amorphous HfO2 with 6.7 OH per nm², surface O atom (bonded to 2 H and Hf; donating an H bond to O; 1.2 Å below the adsorbate-free surface's top heavy atom) beside reacted GeCl4 (split into Cl3Ge (on O) and Cl (on Hf)), coverage 0.84 per nm² by r²SCAN on r²SCAN+rVV10 geometries (remark: one small patch, and a learned potential made the glass; other products may be lower) → Bader charge of O (ground state) -1.35 e, Bader charge of O (with the core hole, counting its charge) -0.84 e
monoclinic ZrO2, vacancy on the O sublattice adjacent to a Si substitutional on Zr, O site (3 × Zr, 2.05–2.16 Å), q = 0 by DFT (r2SCAN) → Bader charge of O (one atom 3.1 Å from the defect's centre) -1.39 e, Bader charge of Zr (one atom 3.1 Å from the defect's centre) 2.61 e, Bader charge of O (one atom 3.2 Å from the defect's centre) -1.31 e, Bader charge of O (one atom 3.4 Å from the defect's centre) -1.31 e, Bader charge of O (one atom 3.5 Å from the defect's centre) -1.30 e, Bader charge of Zr (one atom 3.8 Å from the defect's centre) 2.66 e